| formula | theory | shortest bond from adsorbate C to surface Mo [Å] | shortest bond from adsorbate H to surface Mo [Å] | shortest bond from adsorbate O to surface Mo [Å] | longest C-H bond length within the adsorbate [Å] | C-C bond length within the adsorbate [Å] | C-O bond length within the adsorbate [Å] |
|---|---|---|---|---|---|---|---|
| CH3CHOH adsorbed on Mo(110) | rev-vdW-DF2 | 2.27 | 2.08 | 2.24 | 1.15 | 1.53 | 1.51 |